Simulation summary

When MgIn2Se4 (I-4, tetragonal) is calculated with r2SCAN+D3(BJ), the volume is 28 Å³/atom.
When Cs3MoO3H3 (R3, rhombohedral) is calculated with DFT-HSE06, the volume is 21 Å³/atom.